Simulation summary

formula, symmetry, theory, remark, enthalpy of mixing ΔH_mix from the Cmmm end members TiV5 and ZrV5 [meV/atom]
V10TiZr, "C2/m, monoclinic", BEEF-vdW, doubtful: the cell and its end members may not have kept one structure, 4.282